Simulation summary

## amorphous-phase InGaZnO4, O atom (bonded to 2 In, 1 Ga and 1 Zn at 1.86 to 2.34 Å), undefected host, quenched structure no. 6
LAK on r²SCAN geometries results
remark: such values missed their lab check; a learned potential made the glass
nuclear quadrupole coupling constant C_Q of ¹⁷O: -3.43 MHz